Calculated properties

formula & method & remark & result \\
\hline
amorphous Sb$_{18}$Si$_{17}$Se$_{33.1}$S$_{31.9}$ & a learned potential & the network and its density may be an artifact of the potential & MCN 2.554 \\
amorphous Sb28Se52S20 & r2SCAN+rVV10 & - & average coordination number Z 2.325; ΔE$_{form}$ -0.105 eV/atom \\
amorphous Ge$_{39}$Te$_{61}$ & r2SCAN+rVV10 & a learned potential made the glass; the Young's modulus and mean bond length missed their lab checks & average coordination number Z 2.823 \\
amorphous Sb$_9$Se$_{91}$ & r2SCAN+rVV10 & - & average coordination number Z 2.094; ΔE$_{form}$ 0.025 eV/atom \\